Simulation summary

monoclinic ZrO2 in P21/c, Ge on Zr's site next to Sr on Zr's site, charge -2 / r2SCAN / Bader charge of O (one atom 4.4 Å from the defect's centre) -1.36 e
clean (111) surface of iridium, C atom (in C7H9Ru; bonded to H, 2 C and Ru; one of 4 alike) of the adsorbed product of the step Ru(EtCp)2 → Ru(EtCp)* + EtCp*, surface coverage 0.98 nm⁻² / RPBE ΔSCF on r²SCAN+rVV10 geometries (remark: not checked against measurements; the product may have lower forms) / core-level C 1s binding-energy shift (relative to C bonded to H, 2 C and Ru in gaseous Ru(EtCp)2, the lower in binding energy of 2 such, after adding the adsorbate-free surface's work function) 0.05 eV
a-In–Ga–Zn–O with cation ratio In:Ga:Zn = 1:4:1, Zn atom (bonded to 4 O; 3.25 Å from the defect) at interstitial H (charge -1; as a hydroxyl; nearest metals Ga at 2.4 Å, Ga at 2.5 Å, Ga at 2.6 Å, Ga at 3.0 Å and In at 3.1 Å) / r2SCAN (remark: not checked against measurements; a learned potential made the glass; metals trap two of the electrons, and in HSE06 such forms are almost never as stable as charge +1; without the cell's charged background, about 0.2 eV higher per unit of positive charge; with the core hole its sign may differ) / initial-state Zn 1s binding-energy shift (relative to its element's mean in the defect-free film) 0.18 eV / initial-state Zn 1s binding-energy shift (relative to the same atom without the defect) -0.14 eV
hexagonal GaN, Li-for-Ga substitution next to a B-for-Ga substitution (LiGa–BGa), spin magnetic moments of 0 and 1 μB in charge states 0 and -1, respectively / HSE06 (remark: the same atoms are lower as another defect; a lower electronic state was found; the carrier changes its orbital on the way; one vibration describes it poorly; such barriers missed their lab check, and real ones can be far lower) / classical capture barrier from the configuration-coordinate curves (hole capture at charge -1) 0.37 eV
cleavage of the Si–H bond in the Si(OSiH3)3–H cluster model of native silicon oxide by OH⁻ in aqueous solution, 3 extra explicit H2O, [etchant] = 1 M, associative pathway / ωB97M-V/SMD//B3LYP-D4 (remark: this method missed its lab check) / Gibbs energy of the first intermediate relative to the separated reactants (adduct, 25 °C) 4.4 kJ/mol / Gibbs energy of the second intermediate relative to the separated reactants (with the bond broken and a new group on the center, 25 °C) 18.4 kJ/mol
hydroxylated rutile SnO2(110) with terminal OH at 4.7 nm⁻² and bridging OH at 4.7 nm⁻², reaction OH* + AcOH → OAc* + H2O (surface group's replacement), 1.29 nm² supercell / rev-vdW-DF2//r²SCAN+rVV10 (remark: not checked against measurements; sensitive to the slab's thickness) / activation barrier (from the adsorbed state) 0.99 eV / transition-state energy (relative to the separated reactants) 0.30 eV / reverse barrier (from the adsorbed products) 0.63 eV
Y substituting for Mo adjacent to V_Se in free-standing monolayer 2H-MoSe2 / r²SCAN+rVV10 (remark: such values missed their lab check) / transition level above valence band (+1/0) -0.14 eV / transition level below conduction band (+1/0) 1.71 eV / transition level relative to the vacuum level (+1/0) -5.72 eV / transition level above valence band (0/-1) 0.72 eV / transition level below conduction band (0/-1) 0.85 eV / transition level relative to the vacuum level (0/-1) -4.86 eV
CuCl(110), reaction Cu* + Cl* + HBr(g) → CuBr* + HCl(g) at a top Cu atom (originally bonded to 3 Cl), 1.60 nm² supercell / RPBE//r²SCAN+rVV10 (remark: not checked against measurements; the whole slab distorted, so it may not be the real surface) / reaction energy of the ligand's uptake -0.23 eV